| Compound | Case | Method | Remark | Thermodynamically stable charge state for all Fermi levels in the Si0.75Ge0.25 gap [e] |
|---|---|---|---|---|
| SiO2 on strained Si0.75Ge0.25(110), lattice-matched in-plane to Si | Si dangling bond (backed by three Si, a centre of the Pb family) with N in place of the Si near the interface, at a depth of 1.0 Å in the Si0.75Ge0.25 from interface 1 | HISS | one site in one model; shallow levels aren't counted | 0.00 |